Within HSE06 on r2SCAN+rVV10 geometries, anion-substituted t-phase Hf0.5Zr0.5O2 (P42/nmc) with 3.12% N and 3.12% F on anion sites (zero stress, one Hf16Zr16O60N2F2 special quasirandom structure (SQS)) (remark: not checked against measurements; the tetragonal cell is distorted, and is tetragonal only on average) is found to have a highest occupied energy level vs. that of the polar Pca2_1 polymorph, aligned on the anions of 0.08 eV and a lowest unoccupied level relative to that of the polar Pca21 phase, aligned at the anions of 0.14 eV. Within r2SCAN on r2SCAN+rVV10 geometries, the reaction B-O + H2S → B-SH + H-O of one molecule with one B-O bond in borophosphosilicate glass with three B and two P to 14 Si (modelled as Si28B6P4O75) (at one 1.36 Å bond picked for a low product, with the attacked B bonded to 3 O, and the leaving O to 1 B and 1 Si at an angle of 149° to the bond) (remark: barely checked against measurements; the glass is a bond-switching model; probably about 0.2 eV too low, to judge by coupled cluster on molecules) is found to have a TS energy (relative to the isolated molecule and bare glass) of 1.79 eV and an energy barrier relative to the most stable pre-reaction complex at the bond of 1.79 eV. Within PBEsol ΔSCF on r2SCAN+rVV10 geometries, a C atom (in C3CoNO4; bonded to O, and to O and Ir of the surface) of reacted Co(CO)3(NO) (split into C2CoNO3 (on Ir) and CO (on Ir and O)) on (2×2)-O_fcc/Ir(111) at θ_O = 0.25 (at a coverage of 0.98/nm²) (remark: its lab check passed, but had no case like this; other products may be lower) is found to have a BE(C 1s) relative to the Fermi edge with single-line experimental calibration of 286.61 eV. a shorted capacitor of tetragonal (P4mm) BaTiO3 (001) between O-ended RuO2(110) electrodes (11 cation planes thick, ending in BaO, rutile RuO2 strained to fit the film, single domain, polarity named as it started, planes counted from the interface that the polarization points away from) was studied in r2SCAN+rVV10 (remark: not checked against measurements; the film didn't stay uniform, so its phase and any polarization are only the starting ones; an interface reacted), where its DOS at the Fermi level in cation layer 1 equals 0.025 per eV per cation, its DOS at the Fermi level in cation layer 2 equals 0.0035 per eV per cation, its DOS at the Fermi level in cation layer 3 equals 0.00015 per eV per cation, its DOS at the Fermi level in cation layer 4 equals 0.00012 per eV per cation, its DOS at the Fermi level in cation layer 5 equals 2.7e-06 per eV per cation and its DOS at the Fermi level in cation layer 6 equals 1.6e-05 per eV per cation. The S(i) defect in tetragonal Ta (P42/mnm) (in 1 bar H2S + 1 bar H2, provided no compound precipitates) was studied in RPBE on rescaled r2SCAN geometries (remark: not checked against measurements), where its log₁₀ solubility of S (S/host atomic ratio) at 100 °C equals -3.5, its log₁₀ solubility of S (S/host atomic ratio) at 400 °C equals -3.4 and its log₁₀ solubility of S (S/host atomic ratio) at 800 °C equals -3.3. Within r²SCAN, an O atom (bonded to 2 In and 1 Ga; 3.95 Å from the defect) at an O vacancy with one H 2.5 Å away (charge +1; as H on metal; the missing O was bonded to 3 Ga; the metals nearest to the vacant site are Ga at 1.8 Å, Ga at 2.2 Å, Ga at 2.3 Å, Zn at 2.8 Å and Ga at 3.1 Å) in a-In–Ga–Zn–O with cation ratio In:Ga:Zn = 1:4:1 (remark: such values missed their lab check; a learned potential made the glass) is found to have a ¹⁷O QCC (C_Q) of 5.38 MHz and an electric field gradient asymmetry parameter of 0.36. Within LDA, the perovskite modification of NaTaO3 ((111)-oriented film under -2% biaxial strain, space group P21/c, pseudocubic setting with a ≤ b ≤ c) (remark: not checked against measurements) is found to have a unit-cell edge length a of 3.806 Å, a unit cell parameter b of 3.823 Å, a cell length c of 3.823 Å, a V/Z of 55.57 Å3, an average bond angle at the anions bridging octahedra of 152.7 degrees and a maximum deviation from 90° of the angles between lattice vectors of 1.6 degrees. An O atom (bonded to 3 In; to 4 In without the defect; 2.76 Å from the defect) at an O vacancy holding one H (charge +1; as H on metal; the missing O was bonded to 3 In; nearest metals In at 1.7 Å, In at 2.0 Å, In at 3.3 Å, Zn at 3.5 Å and In at 3.6 Å) in amorphous indium-zinc oxide (2:1 In:Zn) was studied in r²SCAN (remark: not checked against measurements; a learned potential made the glass; includes a lasting rearrangement of the glass; without the cell's charged background, about 0.2 eV higher per unit of positive charge; with the core hole its sign may differ), where its initial-state contribution to the O 1s binding energy shift from the average over O atoms in the defect-free film equals -0.57 eV and its initial-state O 1s core-level binding energy shift relative to the same atom in the defect-free structure equals -0.35 eV. Within r2SCAN+rVV10//rev-vdW-DF2, the CHCHCCHCHCHCC* + O* → CHCHCCCHCHCC* + OH* step on the (100) surface of Rh (remark: the same calculation in rev-vdW-DF2 missed its lab check) is found to have an E_a relative to separately adsorbed reactants of 1.50 eV. Within PBEsol ΔSCF on HSE06 geometries, an N atom (bonded to 3 Si at 1.76 to 1.80 Å; 5.1 Å from the defect's centre; 2.9 Å into the amorphous Si3N4 from the other interface) at an N vacancy (charge 0; spin moment 1 μB; 4.2 Å into the amorphous Si3N4 from the interface) in a stack of Si3N4/Si(111) stack (remark: atoms' shifts narrowly missed their lab check; one small model of the interface; atoms move off their sites) is found to have an initial-state component of the N 1s binding-energy shift, referenced to the average peak position inside the pristine a-Si3N4 of 0.51 eV and a final-state shift ΔE_FS(N 1s) vs. the mean line inside a-Si3N4 without the defect of -0.40 eV. The Si(Ga)–V(Ga) center in zinc-blende GaP (F-43m) (charge +1, spin 3/2, about Cs symmetry, nucleus: P with 4 Ga at 2.36 to 2.37 Å, 3.79 Å from the atom with the most spin, mean of 2 alike) was studied in HSE (remark: the ground state is unsure; the isotropic part lacks core polarization), where its eigenvalue of A(³¹P) closest to zero equals 5.40 MHz, its intermediate-magnitude principal value of the ³¹P hyperfine tensor equals 5.72 MHz and its largest-magnitude eigenvalue of A(³¹P) equals 25.0 MHz. The Zn(Sn) defect in rutile SnO2 (spin-polarized, total moment 3 μB at charge state +1 and 2 μB at charge state 0) was studied in HSE (remark: the same atoms are lower as another defect; such values missed their lab check), where its FWHM at 0 K of the luminescence from electron capture by a centre of charge +1 equals 0.45 eV. An I atom (bonded to 3 Cu of the surface; one of 2 alike) of reacted BI3 (split into BI (on Cu) and 2 × I (on Cu)) on clean Cu(111) (at a coverage of 1.14/nm²) was studied in PBEsol ΔSCF on r2SCAN+rVV10 geometries (remark: its lab check passed, but had no case like this; other products may be lower), where its BE(I 3d5/2) relative to the Fermi edge with single-line experimental calibration equals 619.39 eV. adsorbed SiH3SiH2SiH2 on the silicon-terminated (111) surface of NiSi2 already bearing 1.7 PF3 per square nanometer (cell cross-section 1.15 nm^2) was studied in RPBE//rev-vdW-DF2 (remark: the same calculation in rev-vdW-DF2 missed its lab check on clean surfaces; an adsorbed state may be short-lived), where its formation energy relative to SiH4(g) and H2(g) equals -0.14 eV. Y on Al's site next to Zr on Al's site in wurtzite AlN (P63mc) (charge -1, spin 1, about Cs symmetry, nucleus: Zr with 5 N at 2.10 to 2.79 Å, part of the defect and with the most spin) was studied in r2SCAN on HSE06 geometries (remark: hardly checked against measurements for such a metal; sensitive to the k-mesh; much of the isotropic part may be the PAW potential's error; the isotropic part is numerically unsure by about 3 MHz; the orbital term is left out, and may be large; the isotropic part lacks core polarization; in a test radical the isotropic part was over 25% off the all-electron value), where its isotropic component of the ⁹¹Zr hyperfine tensor equals -10.4 MHz. A Cl atom (in Cl3W; bonded to W; one of 3 alike) of the adsorbed product of the step WCl4* → WCl3* + Cl* (earlier: WCl5 dissociates at its bond to Cl) on clean Pt(111) (at a coverage of 0.94/nm²) was studied in PBEsol ΔSCF on r2SCAN+rVV10 geometries (remark: its lab check passed, but had no case like this; the program warned about the relaxation's electronic state; the product may have lower forms), where its BE(Cl 2p3/2) relative to the Fermi edge with single-line experimental calibration equals 198.32 eV. cation-codoped polar orthorhombic Hf0.5Zr0.5O2 containing Y (6.25% of cation sites) and P (6.25% of cation sites) (zero stress, one Hf14Zr14Y2P2O64 special quasirandom structure (SQS)) was studied in r²SCAN (remark: not checked against measurements), where its theoretical band gap (counting any defect levels) equals 4.32 eV. Within RPBE on r2SCAN geometries, a recoiling Si atom in Si2N2O (sinoite structure, axes c < b < a, bonded to 3 N and 1 O, 200-atom cell at 0 K, kicked along [-1 -0.34 0.94], 36° from pointing at a bonded neighbour, on a line that passes 0.9 Å from the N atom 3.8 Å ahead, one trajectory after a recoil of 32.6 eV) (remark: not checked against measurements) is found to have an excess potential energy ΔE_pot over the pristine lattice at the trajectory's highest-energy snapshot of 23.32 eV. Within HISS, interstitial B in C (Fd-3m) (net spin 0 μB at charge -1 and 1 μB at charge -2, in a metastable form at charge -1) (remark: the same atoms are lower as another defect; a lower electronic state was found; such values missed their lab check) is found to have a PL band width W(0 K) for hole capture by the -2 state of 0.32 eV. A C atom (bonded to H and 2 C, and to 3 W of the surface) of intact adsorbed Mo(C6H6)2 on clean W(110) (at a coverage of 0.88/nm²) was studied in r2SCAN+rVV10 (remark: partly dissociated, with a bond stretched by over 18%), where its d_C-H equals 1.12 Å, its smallest bonded C–C distance equals 1.49 Å, its longest C–C bond length equals 1.53 Å, its min. C-W bond length (to surface) equals 2.32 Å, its longest C–W(surf) bond length equals 2.65 Å and its vertical distance above the highest heavy atom of the adsorbate-free surface equals 1.8 Å. Within r2SCAN+rVV10, a gain peak (mostly the antisymmetric C-H stretch of CH3 bonded to N; the higher in wavenumber of 2 such) in the infrared difference spectrum (after less before, reacting groups only, field normal to the surface, 20 cm-1 line width) of the step O-H* + Hf(NMe2)4 → O-Hf(NMe2)3* + HNMe2 on Ge(100)-2×1 saturated with one OH and one H per dimer (OH groups aligned on one side of the row) (supercell cross-section 1.3 nm²) (remark: not checked against measurements; the product may have lower forms) is found to have a per-cell gain in infrared absorption intensity, given as that of one equally tall line of 27 km/mol. The C(O)–Si(Zr) center in monoclinic ZrO2 (charge -1, spin 1/2, on the O site with 4 Zr at a mean 2.21 Å, about C1 symmetry, nucleus: Zr with 6 O at 2.07 to 2.31 Å and 1 C at 2.57 Å, 2.57 Å from the atom with the most spin) was studied in HSE (remark: this charge is never the stable one), where its e²qQ/h (⁹¹Zr) equals -30.6 MHz, its asymmetry parameter η equals 0.23, its net unpaired spin inside the atomic Voronoi polyhedron equals 0.017 electrons, its s-projected spin magnetization within the atom's PAW sphere equals 0.002 electrons, its p contribution to the site's PAW-sphere spin magnetisation equals 0.001 electrons and its d-projected spin magnetization within the atom's PAW sphere equals 0.006 electrons. Within LAK on r2SCAN geometries, a Ga atom (bonded to 4 O at 1.82 to 1.86 Å) (the 2nd highest in coupling of 4 such) in amorphous Ga-Zn oxide (Ga:Zn = 2:1) (defect-free, quenched sample 8) (remark: such values missed their lab check; a learned potential made the glass) is found to have a ⁷¹Ga quadrupolar coupling constant C_Q of 12.6 MHz. Within HSE06 on r2SCAN geometries, a Ga atom (bonded to 5 O; 3.33 Å from the defect) at interstitial H (charge -1; as H on metal; nearest metals In at 1.7 Å, In at 3.0 Å, Ga at 3.1 Å, Ga at 3.3 Å and Ga at 3.6 Å) in amorphous In-Ga-Zn oxide (In:Ga:Zn = 2:3:1) (remark: such values missed their lab check; a learned potential made the glass; usually not the lowest form at this charge) is found to have a ⁷¹Ga quadrupolar coupling constant C_Q of -10.5 MHz. m-phase HfO2 (P21/c) containing yttrium at 3.12% and vanadium at 3.12% of all cations (zero stress, one Hf30YVO64 special quasirandom structure (SQS)) was studied in r2SCAN+rVV10 (remark: not checked against measurements), where its pseudocubic lattice parameter, shortest axis equals 5.089 Å, its b_pc (a_pc ≤ b_pc ≤ c_pc) equals 5.182 Å and its longest edge of the pseudocubic cell equals 5.260 Å. Within HSE06 ΔSCF, a C atom (bonded to 4 Si at 1.86 to 1.89 Å; 2.2 Å from the defect's centre; 6.8 Å into the 4H-SiC from the interface) at interstitial H (charge -1; 6.8 Å into the 4H-SiC from the interface) in a stack of nitrided SiO2/4H-SiC(11-20) (remark: atoms' shifts narrowly missed their lab check; one small model of the interface) is found to have a C 1s core-level shift relative to the same atom in the defect-free structure of -0.66 eV. The etch step *TiCl2 + *O + HF(g) + HF(g) → *TiCl2-F + *O-H + HF(g), where F is shared with Ti (HF splitting its H-F bond over TiCl2 and O, with a second HF as the proton's relay) on chlorinated rutile TiO2(110), with 2.6 terminal Cl and 2.6 bridging Cl per nm² (at a site where one Ti atom starts bonded to O at 1.83, O at 1.84, O at 1.96, O at 2.01, Cl at 2.47, Cl at 2.50 Å, 1.15 nm² cell) was studied in rev-vdW-DF2//r2SCAN+rVV10 (remark: not checked against measurements; a barrierless path may exist; a higher saddle may lie on the way; includes the strain of a crowded layer; other bonds change too; sensitive to the slab's thickness; the barrier may be largely the molecule's release from another site; the product isn't quite the equation's; the saddle covers only a later part of the step; the saddle covers only part of the step), where its backward barrier from the adsorbed product state equals 1.24 eV. Within ωB97X-D3(BJ), the gas-phase addition Nb((CH3)3CN)(N(CH3)2)3 + HI → Nb((CH3)3CNH)(N(CH3)2)3I is found to have a reaction entropy ΔS_r (298 K, 1 bar) of -150.3 J/(mol K) and a reaction zero-point energy change ΔE_ZPE of 21.5 kJ/mol. Within PW6B95-D3(BJ)//ωB97X-D3(BJ), an intermediate of the gas-phase ligand exchange Ni(CH2CHCH2)Cp + Al(C2H5)3 → Ni(C2H5)Cp + Al(CH2CHCH2)(C2H5)2 (singlet, with both the reactant and the product bonds) (remark: not checked against measurements) is found to have an enthalpy relative to the separated reactants at 298 K of -18.3 kJ/mol. Pd on Mg's site in MgO (Fm-3m) (charge +1, spin 1/2, about D4h symmetry, nucleus: Mg with 6 O at 2.07 to 2.15 Å, 3.01 Å from the atom with the most spin, mean of 8 alike) was studied in r2SCAN on HSE06 geometries, where its e²qQ/h for ²⁵Mg equals 1.88 MHz and its net unpaired spin inside the atomic Voronoi polyhedron equals -0.002 electrons. The P(i) defect in cubic Mo3Al (Pm-3n) (most stable interstitial site, P with 3 Mo + 2 Al neighbours, Mo host atoms relaxed away from ideal sites, relative to gas-phase P2) was studied in r²SCAN (remark: not checked against measurements), where its dissolution energy neglecting zero-point vibrations equals 3.36 eV and its ZPE-corrected solution energy equals 3.42 eV. Within HSE06 on r2SCAN geometries, a Zn atom (bonded to 4 O; 2.92 Å from the defect) at interstitial H (charge -1; as H on metal; nearest metals Ga at 1.5 Å, Zn at 2.1 Å, Ga at 2.7 Å, Zn at 2.9 Å and Ga at 3.1 Å) in amorphous Ga-Zn oxide (Ga:Zn = 1:1) (remark: such values missed their lab check; a learned potential made the glass; usually not the lowest form at this charge) is found to have a nuclear quadrupole coupling constant C_Q of ⁶⁷Zn of 20.8 MHz.